Within r2SCAN+rVV10, the ligand transfer Cl* + BBr3 → Br* + BClBr2, which hands Br to a top Cu atom (originally bonded to 3 Cl) on CuCl(110) (1.60 nm² cell) (remark: the ligand ends on another atom; the whole slab distorted, so it may not be the real surface) is found to have a change in zero-point energy from the separated reactants to the separated products of 0.01 eV. the reaction Ti(N(CH3)2)2Cl2* → Ti(N(CH3)2)2Cl* + Cl* on Al-terminated Al3Ti(110) precovered with 2.9 N(CH3)2 per nm² (1.4 nm² cell) was studied in rev-vdW-DF2 (remark: this method missed its lab check on clean surfaces' barriers; the barrier may be too high, as the path starts above the reactants' lowest state; the program warned about an electronic state; the layer rearranges into a higher form than its reference, and a lower one may exist), where its transition-state energy referenced to the vapor-phase reactant equals -0.07 eV and its transition-state destabilization relative to the clean surface, both energies referenced to the gas (positive = less stable) equals 1.58 eV. A lead-for-cerium substitution in ceria (CeO2) [Fm-3m] (growth conditions chosen to minimise the dopant's formation energy, chemical potentials of -1.39 eV (Pb) and -8.97 eV (Ce) referenced to the elements) was studied in r2SCAN with HSE06 band edges (remark: not checked against measurements), where its ΔE_f(q = +3) with the Fermi energy at the VBM equals -0.93 eV, its ΔE_f(q = +2) with the Fermi energy at the VBM equals -0.31 eV, its ΔE_f(q = +1) with the Fermi energy at the VBM equals 1.11 eV, its ΔE_f(q = 0) with the Fermi energy at the VBM equals 1.67 eV, its ΔE_f(q = -1) with the Fermi energy at the VBM equals 3.88 eV and its ΔE_f(q = -2) with the Fermi energy at the VBM equals 5.85 eV. Within RPBE, the In–vacancy pair (InTa–VTa) in bcc tantalum (in the lowest-energy configuration along its migration path) (remark: a rival form or path lies close; the same calculation in PBEsol missed its lab check) is found to have a relaxation volume ΔV_rel of -4.8 Å3. Within DFT-HSE06, Si on Ga's site near the interface of Si3N4 on the polar faces of GaN (1.5 Å into the GaN from interface 2, the N face, (000-1), of GaN against Si3N4, at a site bonded to 4 N) (remark: one site in one model; one charge is only metastable; this method missed its lab check; includes rebonding) is found to have a configuration-coordinate difference ΔQ between the +1 and -1 charge states of 7.7 amu^½ Å. Within TASK, an O vacancy near the interface of amorphous SiO2 on monolayer MoS2 (distance to interface 2 = 7.3 Å, in a-SiO2, Si coordination number 2) (remark: one site in one model; a metastable level in HSE06; not converged with the cell's size; the same calculation in HSE06 missed its lab check) is found to have an ε(+2/+1) − E_VBM (monolayer MoS2) of 1.26 eV. Within DFT-r2SCAN, a C–H defect pair (C_O–H_i) in HZO [No. 7] (O position, neighbour shell 2 Hf + 1 Zr averaging 2.11 Å, spin moment 1 μB at q = +2, 0 μB at q = +1, metastable at q = +1) (remark: it has rearranged away from the named sites; one charge is never the lowest (negative U)) is found to have a configuration-coordinate difference ΔQ between the q = +2 and q = +1 equilibrium geometries of 2.06 amu^½ Å and a maximum atomic displacement between charge states +2 and +1 of 0.22 Å. Within RPBE//rev-vdW-DF2, the H-loss step CH3OH* → CH3O* + H* on the ScSi(010) slab (Sc/Si-terminated, bulk cell edges c < a < b) (remark: not checked against measurements) is found to have a reaction energy with each species adsorbed separately of -1.20 eV. Within harmonic transition-state theory on rev-vdW-DF2, the reaction COH* → OH* + C* on Hf/N-terminated HfN(100) (remark: this method missed its lab check on barriers) is found to have a log10 of the forward rate coefficient in s⁻¹ at 200 °C of 12.4, a log10 of the forward rate coefficient in s⁻¹ at 300 °C of 12.5, a log10 of the forward rate coefficient in s⁻¹ at 400 °C of 12.6 and a 300 °C reverse rate constant per site at unit coverages, log10(k/s⁻¹) of -4.3. Within rev-vdW-DF2, the HCOOH* → HCOO* + H* step on an Ru(0001) slab with 3.1 Me-amd per nm² already adsorbed (1.59 nm² cell, Me-amd: N,N'-dimethylacetamidinate) (remark: this method missed its lab check on clean surfaces' barriers) is found to have an activation energy from the adsorbed reactant of 0.07 eV and an E_a,rev (from separately adsorbed products) of 1.18 eV. A recoiling Ga atom in GaP [F-43m] (bonded to 4 P, 144-atom cell at 0 K, kicked about 3° off [-1-1-1], 68° from pointing at a bonded neighbour, on a line that passes 2.1 Å from the P atom 4.0 Å ahead, one trajectory after a recoil of 9.95 eV) was studied in r2SCAN molecular dynamics, where its displacement of the primary knock-on atom from its lattice site at 58.98 fs equals 2.49 Å, its displacement of the primary knock-on atom from its lattice site at 87.47 fs equals 3.10 Å, its displacement of the primary knock-on atom from its lattice site at 129.21 fs equals 3.57 Å, its displacement of the primary knock-on atom from its lattice site at 197.04 fs equals 3.90 Å, its displacement of the primary knock-on atom from its lattice site at 290.95 fs equals 4.20 Å and its displacement of the primary knock-on atom from its lattice site at 437.05 fs equals 4.77 Å. Within rev-vdW-DF2, inward diffusion of N at the stepped Ir(211) surface (the most weakly bound atom of an adsorbed layer of 9.6 N atoms/nm² (7 per cell), with the others left on the surface, from its most stable site up to 2.15 Å deep to that 2.15 to 4.3 Å deep) (remark: not checked against measurements) is found to have an overall activation energy (no ZPE) of 1.84 eV, a barrier zero-point correction ΔZPE of -0.04 eV and a pre-exponential factor k_0 of the rate coefficient at 300 °C of 9.6e+12 s⁻¹.